First-principles data

compound, symmetry, theory, result
PbSe6Br2, C2/m, r2SCAN+rVV10, calculated E_g (1L) 1.52 eV; calculated lowest single-layer direct bandgap 1.80 eV; calculated monolayer bandgap with SOC 1.48 eV
monoclinic MgGeS₃, C2/m, HSE, calculated E_g (1L) 2.89 eV
monoclinic MgV₂I₆, C2/m, r2SCAN+U+rVV10, calculated E_g (1L) 2.97 eV; calculated lowest single-layer direct bandgap 2.98 eV; calculated monolayer bandgap with SOC 2.94 eV
trigonal Nb₃SeBr₄Cl₃, P3m1, HSE, calculated E_g (1L) 1.74 eV
PtSn3S8, R-3m, HSE, calculated E_g (1L) 2.42 eV
orthorhombic TaNiSe₃, Ama2, r2SCAN+rVV10, calculated E_g (1L) 0.00 eV
monoclinic Cu₂HfSe₃, P2₁/m, HSE, calculated E_g (1L) 1.16 eV
rhombohedral diarsenic trisulfide (As₂S₃), R-3m, r2SCAN+rVV10, calculated E_g (1L) 1.17 eV; calculated lowest single-layer direct bandgap 1.40 eV